First-principles data

compound, functional, remark, C-C distance in the transition state (breaking bond) [Å], magnitude of the transition state's imaginary frequency (rigid slab) [cm-1], net Bader charge on the adsorbate in the transition state [e], zero-point correction to the forward barrier [eV]
the reaction CH2CN* → CH2* + CN* on Hf/N-terminated HfN(100), rev-vdW-DF2, -, 1.92, 359, -1.57, -0.09
elementary step CCHCHC* → 2CHC* on the Ir(100) surface, rev-vdW-DF2, -, 2.00, 659, -0.76, -0.10
ring opening of adsorbed cyclo[C(CC)CCHCHCH] to adsorbed CCHCHCHCCC on the mixed Al/Ru-terminated RuAl(110) surface, rev-vdW-DF2, -, 2.06, 236, -1.92, -0.13
decomposition of adsorbed CHCHCHCHCCHCH to adsorbed CHCHCCHCH and adsorbed C2H2 on the Rh(100) surface, rev-vdW-DF2, -, 1.90, 546, -0.78, -0.11
reaction CCC* → C2* + C* on theta-CuAl2(101) with mixed Al/Cu termination, rev-vdW-DF2, the surface itself rearranges, 1.95, 307, -4.28, -0.07
the reaction cyclo[CCHCHCHCH]* → CHCHCHCHC* on Al/Cu-terminated η2-CuAl(001) (axes b < c < a), rev-vdW-DF2, -, 2.24, 351, -2.25, -0.09
CHCHCH* dissociation to C2H2* + CH* on Ni2Al3(10-11)-Al, rev-vdW-DF2, a much lower path may exist, 1.85, 228, -3.61, -0.11
reaction C2H2* → 2 CH* on Al-terminated D023-ZrAl3(110), rev-vdW-DF2, -, 2.19, 295, -3.02, -0.11